DFT results

When LaAuZn₂Ge in I4mm, tetragonal is calculated with OFR2 (remark: doubtful: it includes the strain energy of another functional's geometry), the formation energy per atom is -0.62 eV/atom.
When K₂TeBr₃Cl₃ in Cm, monoclinic is calculated with hybrid DFT (HSE06), the formation energy per atom is -1.21 eV/atom.
When ZrTiSi₂ in P2₁/m, monoclinic is calculated with DFT (r2SCAN), the volume is 16.3 Å3/atom.
We ran hybrid DFT (HSE06) on cesium hexafluoroaurate(V) in R-3m, rhombohedral ((0001) plane strained biaxially by +0.5%) and found that its volume is 19.9 Å3/atom.
We ran DFT (LDA) on Hg₂Te₂SeS₃ in Cm, monoclinic and found that its effective mass of electrons is 0.26 m0.
We ran DFT (r2SCAN) on BaCaIr2Ge6 in Amm2 (at 6 GPa) and found that its largest Ca–ligand distance in the first coordination shell is 3.461 angstrom and its relative volume variation is -5.426 %.
When Ca₂Rh₆GaSnGe₂ in P-6m2, hexagonal is calculated with DFT-PBEsol (remark: doubtful: the cell and its end members may not have kept one structure), the mixing enthalpy with respect to P-6m2 CaRh₃GaGe and P-6m2 CaRh₃SnGe is 8.663 meV/atom.
When Cd₃SSeTe in Imm2, orthorhombic is calculated with DFT (LDA), the formation energy per atom is -0.50 eV/atom.
When ZrGa2Ge in P4/mmm is calculated with DFT (r2SCAN) (remark: doubtful), the mean Fermi speed is 7.490 10⁵ m/s and the ρ0 × λ (∥ c) is 10.72 10⁻¹⁶ Ω m².
We ran DFT-PBEsol on YCuPb₅ in P4/mmm, tetragonal and found that its near-Fermi-level density of states (DOS, window half-width ≈ 0.2 eV) is 0.469 states/eV per atom.
We ran DFT-PBEsol on CsLiCu2Br4 in I222 and found that its volume is 30.9 Å3/atom.
We ran SevenNet-0 (machine-learned potential) on Cs3AgTe in P63/m (-0.5% uniaxial strain along [0001]) and found that its volume is 50.3 Å3/atom.